Formula; System; Functional; Work function [eV]
Mo3 Ta1 Ti2; (110) film, about 9 Å thick, with Zr for the outermost Ti; HSE06; 4.37